Simulation summary

AgAl₂CuIr₂ (P4mm) | PET-OMat-S (machine-learned potential) (remark: without LO-TO splitting) | maximum zone-center phonon frequency (no LO-TO splitting): 337 cm^-1
BaO₄Sn₃ (P6̄2c) | r²SCAN | heat of formation: -1.9 eV/atom
Al₄CoIr₂ (P4/mmm), same cell size and shape as Cu₂CoAl₄ | MS1 | near-Fermi-level density of states (DOS, window half-width ≈ 0.2 eV): 0.329 states/eV per atom | degree of spin polarisation around EF: 39.50 % | max. atomic spin moment ms: 0.738 Bohr magnetons
AlPd₂Pt (Fmmm), +2% uniaxial deformation along [100] | r²SCAN | average volume per atom: 15 A^3/atom